monoclinic Rh3RuV2 in P2/m by r²SCAN => C46 12.5 GPa
hexagonal In3RuY3Ge2 in P-62m by r²SCAN => average Bader volume of Y 16.6 Å³, average Bader volume of Ru 23.9 Å³, average Bader volume of In 22.5 Å³, average Bader volume of Ge 28.9 Å³
orthorhombic PtNi2Ge in Cmcm by r²SCAN => abs. cross section per particle volume (small sphere in water, 400–700 nm) 20 μm²/μm³, abs. cross section per particle volume (small sphere in water, 700–1350 nm) 5.5 μm²/μm³
KNd2CuS4 in Cmcm by r²SCAN (remark: 4f levels left out) => hydrostatic pressure coefficient of the energy gap -38.5 meV/GPa, calculated ∂E_g/∂(ln V) 2.00 eV, calculated a_V (lowest direct gap) 1.65 eV, bulk modulus B 52.0 GPa
triclinic C14H22Cl4N4 in P-1 by r2SCAN+rVV10 => average electron effective mass 4.50 m₀
cubic RhTlRb2F6 in Fm-3m by r²SCAN => average electron effective mass 1.30 m₀
cattierite (CoS2) by HSE => calculated bandgap E_g for a single spin orientation 3.02 eV
BaU2B2O10 in C2/m by r²SCAN => volume 16 Å^3/atom
monoclinic Au6Ca5Ba in P2/m by r²SCAN => width of the energy range where the principal components of Re ε differ in sign 0.00 eV, ⟨ε_2^inter⟩ (800–2500 nm) 17
Nb2W4Si5 in Ibam by r²SCAN => Fermi-level DOS including spin-orbit effects 0.58 per eV per atom, cohesive energy with SOC 6.34 eV per atom
rhombohedral MnZnF6 in R-3 by r2SCAN+U => valence band effective density of states N_v at room temperature 9.8e+20 per cm³, energy separation to the next valence band of the same spin 0.00 eV, magnitude of the VBM offset between spin channels 0.08 eV
monoclinic BiAgPd4 in C2/m by r²SCAN => ħω_p (intraband, unscreened) 5.09 eV, smallest principal value of unscreened ħω_p 4.37 eV, −ε′/ε″ (633 nm) 0.51, solar energy absorption of an opaque layer 34 %, daylight transmittance of a 10 nm film 28 %, width of the energy range where the principal components of Re ε differ in sign 0.00 eV
Ca2CeZrN4 in P2/m by r²SCAN => nearest-neighbour Zr–N distance 2.26 Å, nearest-neighbour Ce–N distance 2.38 Å, nearest-neighbour Ca–N distance 2.50 Å
hexagonal Mo3NaSe3 in P63/m by r²SCAN => Mo 4d PDOS per atom integrated over occupied states 5.2, E_F-referenced center of mass of the occupied Mo 4d partial DOS -3.32 eV, Se 4p PDOS per atom integrated over occupied states 4.6, E_F-referenced center of mass of the occupied Se 4p partial DOS -4.12 eV
monoclinic AuPd in P2/m by r²SCAN => average Bader volume of Pd 15.1 Å³, average Bader volume of Au 17.3 Å³
hexagonal Mn6CaAs4 in P-6m2 by r²SCAN => mean Bader charge on calcium atoms 1.39 e, mean Bader charge on manganese atoms 0.69 e, mean Bader charge on arsenic atoms -1.38 e